Computed values

| crystal | system | theory | remark | result |
|---|---|---|---|---|
| surface step MoF5* + Si* → MoF4* + SiF* on an Mo(110) slab carrying 10.7 preadsorbed Si atoms per nm² | slab cell with a surface area of 1.12 nm² | harmonic transition-state theory on RPBE//rev-vdW-DF2 | a ligand has nearly left the adsorbed molecule; an adsorbed state may be short-lived; the surface itself rearranges; the path may rise further; only an estimate, as no saddle converged; may be too fast, as any rise to the separated fragments isn't counted | log10 of the forward rate constant in site⁻¹ s⁻¹ at 200 °C and unit coverages -2.8; log10 of the forward rate constant in site⁻¹ s⁻¹ at 300 °C and unit coverages -0.3; log10 of the forward rate constant in site⁻¹ s⁻¹ at 400 °C and unit coverages 1.5 |
| GaN(10-10), with one F on each top Ga and one H on each top N | etch step *Ga + *NH2 + HF(g) → *Ga-F + NH3(g) (HF turning NH2 into NH3; once the site has reacted with 1 HF), 0.99 nm² cell | r²SCAN+rVV10 | - | pre-reaction highest occupied energy level of the slab with respect to vacuum -8.35 eV; LUMO level of the slab before the etch step (E_vac = 0) -5.45 eV; vacuum-referenced energy of the slab's highest occupied state after reaction and desorption of any volatile product -8.32 eV; position of the slab's lowest empty electronic level after the step and loss of any gaseous product (vacuum level set to zero) -5.46 eV |
| individual Au atom on an uncovered MgO(100) substrate | - | transition-state theory on r²SCAN+rVV10 | this method missed its lab check on barriers | hopping rate per path in the easiest direction at 25 °C 240000 s⁻¹; hopping rate per path in the easiest direction at 100 °C 4.6e+06 s⁻¹; hopping rate per path in the easiest direction at 250 °C 1.3e+08 s⁻¹; hopping rate per path in the easiest direction at 400 °C 8.7e+08 s⁻¹ |
| Hf-O bond-breaking reaction in wet etching of Hf silicate by aqueous HF (cluster model HfF3-OSi(OH)3) | 3 extra explicit H2O, [etchant] = 1 M, incoming ligand coordinates to the metal first | PBE0-D3(BJ)/SMD//B3LYP-D4 | this method missed its lab check; includes the metal's uptake of water; the metal may hold too few waters; forms with a further bridge, which can be much lower, were left out | ΔG at 25 °C from the separated reactants to the first transition state (Hf–F bond formation with hydrogen transfer) -28.5 kJ mol⁻¹; free energy of intermediate 1 (bond not yet cleaved, new ligand other than water bound to the metal) at 25 °C with respect to the separated reactants -68.1 kJ mol⁻¹; ΔG(IM2) relative to isolated reactants (bond unbroken, new metal-bound group other than H₂O, T = 25 °C) -76.8 kJ mol⁻¹; Gibbs free energy change from the isolated reactants to transition state 3 (hafnium–oxygen bond scission) at 25 °C -48.7 kJ mol⁻¹ |
| hydrogenated amorphous silicon carbide (SiC:H) with 42% H (modelled as Si40C44H60) | reaction Si-Si + H2S → Si-SH + H-Si of one molecule with one Si-Si bond, at one 2.4 Å bond picked for a low transition state, with the attacked Si bonded to 3 C and 1 Si, and the leaving Si to 3 C and 1 Si at angles of 96°, 101° and 118° to the bond | rev-vdW-DF2 on r²SCAN+rVV10 geometries | the same calculation in r2SCAN+rVV10 missed its lab check on reaction energies; the glass is a bond-switching model; other bonds change too | reaction energy ΔE referenced to the isolated molecule and the bare glass, negative if favorable 0.33 eV |
| bare β-Si3N4 (0001) surface | C atom (bonded to 2 H and C, and to Si of the surface) of intact adsorbed C2H4, at a coverage of 0.67/nm² | r²SCAN on r²SCAN+rVV10 geometries | the surface is metastable, as it has a lower form | ground-state QTAIM charge of C -0.62 e; atoms-in-molecules (AIM) charge on C with the core vacancy present and its charge counted -1.33 e; adsorbate's uptake of Bader electrons in response to core ionisation (overstates the charge transfer) 0.36 |
| a Si vacancy with added H near the interface of Si2N2O on Si(001) | 3.5 Å into the Si from interface 1 | r²SCAN | one site in one model; not checked against measurements | binding energy of H relative to a free H atom (positive if bound), charge state -2 before and after binding 3.26 eV |
| (101)-oriented α-cristobalite SiO2 with surface concentrations of 2.4 × 10¹⁴ OSi(CH3)3/cm² and 2.4 × 10¹⁴ OH/cm² | S atom (in O2S; bonded to 2 O, and to C of the surface) of reacted SO2 (turned into CH3O2S (with CH3 from the slab, on Si)), at a coverage of 0.61/nm² | r²SCAN+rVV10 | one of several forms of this termination; other products may be lower | d_min(S–O) 1.47 Å; longest S–O bond length 1.63 Å; distance from adsorbate S to the bonded surface C atom 1.80 Å; vertical distance above the highest heavy atom of the adsorbate-free surface 0.3 Å |
| Si-H bond cleavage in Si(SiH3)3-H (Si cluster model) by aqueous HF | 2 additional explicit water molecules, 1 M etchant, associative mechanism | DLPNO-CCSD(T)/CBS//B3LYP-D4 plus ωB97M-V/SMD solvation | this method missed its lab check | free energy of the pre-reaction complex with respect to the isolated reactants at 25 °C 33.6 kJ mol⁻¹; ΔG_IM relative to the sum of the isolated reactants (adduct intermediate, T = 25 °C) 133.4 kJ mol⁻¹; Gibbs energy ΔG of the second TS (silicon–hydrogen bond cleavage and 2 hydrogen transfers) relative to the separate reactants at 25 °C 150.0 kJ mol⁻¹; free energy of the product complex with respect to the isolated reactants at 25 °C -18.6 kJ mol⁻¹ |
| rutile SnO2 | complex of zinc on the tin site and tantalum on the tin site, charge 0, spin 1/2, about Cs symmetry, nucleus: O with 2 Sn at 2.14 to 2.17 Å and 1 Zn at 2.27 Å, with the most spin | HSE06 | - | smallest-magnitude principal value of the ¹⁷O hyperfine tensor 81.2 MHz; ¹⁷O HFC principal value A_ii (second largest in magnitude) 83.4 MHz; ¹⁷O principal hyperfine coupling constant (largest in magnitude) -318 MHz; core spin-polarisation contribution to A_iso(¹⁷O) 115 MHz |
| a Si dangling bond (backed by two Si and one O) near the interface of HfO2/SiO2 on Si(001) (model 2) | 0.5 Å into the Si from interface 1, the upper (001) face of Si against SiO2, total charge 0, reaction: Si• + H2O → Si-OH + H | HISS | one path at one site in one model; the released atom ends up bonded, not free; not checked against measurements | E_IS relative to neutral DB + H2O(g) -0.17 eV; transition-state energy relative to the isolated neutral dangling bond and gas-phase H2O 0.39 eV; final-state energy relative to the isolated neutral dangling bond and gas-phase H2O -1.94 eV |
| h-BN | complex of beryllium on the boron site and beryllium on the boron site, at the measured lattice, charge +1, spin 3/2, about C1 symmetry, nucleus: N with 2 B at 1.46 Å and 1 Be at 1.67 Å, 2.55 Å from the atom with the most spin | HSE06 | - | smallest-magnitude principal value of the ¹⁴N hyperfine tensor -0.05 MHz; ¹⁴N HFC principal value A_ii (second largest in magnitude) -1.01 MHz; largest-magnitude principal value of the ¹⁴N hyperfine tensor 30.2 MHz; core spin-polarisation contribution to the ¹⁴N Fermi contact term -10.5 MHz |